DFT results

Calculations on the reaction EtOH → C2H5O* + H* (by C-H scission, on the surface's metal atoms; EtOH = ethanol) on bare TiN(100) (1.16 nm² cell) with RPBE//r²SCAN+rVV10 (remark: not checked against measurements) yield an energy of the adsorbed products relative to the separated reactants of 0.90 eV. Calculations on the gas-phase reaction PdCl2(cod) → PdCl(cod) + Cl (cod: 1,5-cyclooctadiene) with r²SCAN-D4//PBE0-D3(BJ) (remark: not checked against measurements) yield an enthalpy of bond dissociation at 298 K of 304.9 kJ mol⁻¹. Calculations on an isolated neutral Y–Tl atom pair (lowest-energy spin-unrestricted solution found) with scalar-relativistic r²SCAN yield a number of unpaired electrons (nα − nβ) at r = 1.4 Å of 2, a number of unpaired electrons (nα − nβ) at r = 1.5 Å of 2, a number of unpaired electrons (nα − nβ) at r = 1.6 Å of 2, a number of unpaired electrons (nα − nβ) at r = 1.8 Å of 2 and a number of unpaired electrons (nα − nβ) at r = 2 Å of 2. Calculations on Al randomly substituted for Ta in tantalum metal (Im-3m) (N_defects/N_sites = 6.0/100, static ions, directional average) with r²SCAN + Kubo-Greenwood on PBEsol geometries (remark: not checked against measurements) yield a residual resistivity ρ0 of 31.5 μΩ·cm and a concentration-normalised residual resistivity of the defects of 5.2 μΩ cm per % of sites.